DFT results

a-InGaZnO4 (cooling rate 270 K/ps), O atom (neighbours Ga at 1.86 Å (which has 5 O), Ga at 1.87 Å (3 O), Zn at 1.95 Å (5 O); 3.23 Å from the defect) at an O vacancy (charge 0; the missing O was bonded to 1 In, 2 Ga and 1 Zn; nearest metals Ga at 1.5 Å, Zn at 1.7 Å, Ga at 2.4 Å, In at 2.5 Å and In at 3.5 Å) / DFT (r2SCAN) (remark: not checked against measurements; a learned potential made the glass; with the core hole its sign may differ) / initial-state O 1s core-level binding energy shift relative to the O average in the defect-free film: -0.03 eV / initial-state ΔBE(O 1s) vs. the same atom without the defect: -0.47 eV